Computed values

Crystal	Symmetry	Case	Method	Result
CdSiSbAs	I2₁2₁2₁	-	revM06	theoretical smallest valence-to-conduction band gap at the same k-point 1.970 eV
Al₂Ga₃P₂Sb₃	I4̄m2	-	B1WC	theoretical smallest valence-to-conduction band gap at the same k-point 1.004 eV
C₅H₁₄ClN₃	P2₁/c	under 8 GPa pressure	optB88-vdW	theoretical smallest valence-to-conduction band gap at the same k-point 4.033 eV
Ti₂LaKO₆	Amm2	-	SCAN	theoretical smallest valence-to-conduction band gap at the same k-point 2.579 eV
Sn₂Mg₃S₂Te₃	R3m	-	HSE06	theoretical smallest valence-to-conduction band gap at the same k-point 1.037 eV
Bi₃SbO₂S₄	Cm	-	sX-LDA	theoretical smallest valence-to-conduction band gap at the same k-point 1.813 eV
NbYSe₄	I4₁/a	-	AK13	theoretical smallest valence-to-conduction band gap at the same k-point 0.849 eV
Ag₅F₄I	I4/m	-	M08-SO	theoretical smallest valence-to-conduction band gap at the same k-point 4.794 eV
Pb₆S₅Se	C2/m	uniaxial [100] strain of +0.8%	M06-SX	theoretical smallest valence-to-conduction band gap at the same k-point 0.935 eV
WLiKO₄	I4̄	-	GW (G₀W₀@HSE06)	theoretical smallest valence-to-conduction band gap at the same k-point 7.689 eV
SnMg₂SiN₄	I4̄2m	under 1.5 GPa pressure	PBEsol+D3	theoretical smallest valence-to-conduction band gap at the same k-point 2.027 eV
scheelite NbLuO₄	I4₁/a	under biaxial strain of +2.4% in the (001) plane, other dimensions fixed	HSE06	theoretical smallest valence-to-conduction band gap at the same k-point 5.520 eV; direction-averaged in-plane stress σ_ip (positive for tension) 8.449 GPa